With DFT-PBE, we obtain for nickel-site manganese in CoNi3Si8 [Pm-3m] (1 out of 6) an a-axis lattice constant of 5.403 Å, a ⟨d⟩ from the doped site to its 8 NNs of 2.317 Å and a relative variation of the volume per atom of -0.184 %.